Simulation summary

At the DFT (PBEsol) level, Na2SrO2 (P-3m1) shows a ΔEf of -1.9 eV per atom. At the DFT (PBEsol) level, Sn2Hg2ZnSe5 (No. 119) shows a ΔEf of -0.2 eV per atom. According to DFT (PBEsol), NiGa2 (P4/mmm) has a ΔEf of -0.3 eV per atom. According to r2SCAN-L, NbCrW4CN5 (No. 6) (remark: doubtful: it includes the strain energy of another functional's geometry) has a ΔEf of -0.5 eV per atom. At the vdW-DF-cx level, CaMgTi4O10 (No. 38) (remark: doubtful: it includes the strain energy of another functional's geometry) shows a ΔEf of -3.2 eV per atom. At the DFT (PBEsol) level, Fe3Al2B2 (No. 65) shows a ΔEf of -0.4 eV per atom. At the BEEF-vdW level, PdCuIn2 (No. 187) shows a ΔEf of -0.1 eV per atom. At the SOGGA level, ZrPd2Ga (No. 225) shows a ΔEf of -0.8 eV per atom.